{"compound": "CdHgZnS₃", "space_group": "#44", "method": "AM05", "direction-averaged hole mass mh (harmonic mean) [m₀]": 0.244}